We ran r2SCAN meta-GGA on Ba4Tl3InSb4 (Cm) (remark: doubtful) and found that its total (electronic + ionic) dielectric constant is 16.9.
When Cu4As (I4/m) is calculated with PBEsol+D3(BJ), the density of electronic states g(E) within roughly 0.2 eV on either side of the Fermi level is 0.296 states/eV per atom.
We ran r2SCAN+rVV10 on BaTiTa$_2$O$_8$ (P-3m1) and found that its hole conductivity effective mass (directional harmonic mean) is 2.736 m0.
When Pt$_3$Ni$_2$Ag (P4/mmm) is calculated with PET-OMat-S (machine-learned potential), the lowest optical-branch frequency at the BZ center (negative for an imaginary mode) is 55.44 cm-1.